- film of trigonal Ca(OH)<sub>2</sub> (0001) on cubic Ta (110): r2SCAN+rVV10 (remark: an idealized interface; this method failed its lab check) ion-clamped inverse interfacial capacitance C<sub>i</sub>⁻¹ -2.5 m²/F, EOT increase with ions held fixed -0.9 angstrom
- film of tetragonal CuAl<sub>2</sub> (101) on hexagonal Tl (0001): r2SCAN+rVV10 ideal work of separation (W<sub>sep</sub>) 1.31 J/m², shortest interatomic distance across the interface 2.71 angstrom, work function difference (CuAl<sub>2</sub> minus Tl) 0.91 eV
- I-4 Ti3Ge(101) on Pnnm NiSb2(010): r2SCAN+rVV10 ideal work of separation (W<sub>sep</sub>) 2.60 J/m², shortest interatomic distance across the interface 2.48 angstrom, work function difference (Ti<sub>3</sub>Ge minus NiSb<sub>2</sub>) -0.96 eV
- cubic AlP (110)/cubic ZnSe (110) interface: r2SCAN+rVV10 with HSE06 band edges barrier height for holes going from AlP to ZnSe -0.19 eV
- P63/mmc BN(0001) on Cm B4C(010): r2SCAN+rVV10 with HSE06 band edges barrier height for holes going from BN to B<sub>4</sub>C -0.90 eV, barrier height for electrons going from B<sub>4</sub>C to BN 0.83 eV
- Sr on a 6H-SiC (000-1) substrate: r2SCAN with HSE06 band edges (remark: this method failed its lab check) barrier height Φ<sub>Bn</sub> 2.63 eV, barrier height Φ<sub>Bp</sub> 0.28 eV
- Pnma NiSi(111) on P-3m1 HfS2(0001): r2SCAN+rVV10 (remark: this method failed a lab check: work of separation) ideal work of separation (W<sub>sep</sub>) 1.07 J/m²
- Pmc21 AlGaN2(010) [wurtzite (10-10)] on I4/mmm Sr4As2O(001): r2SCAN+rVV10 ideal work of separation (W<sub>sep</sub>) 1.75 J/m², shortest interatomic distance across the interface 2.43 angstrom, dipole potential step across the interface 2.10 eV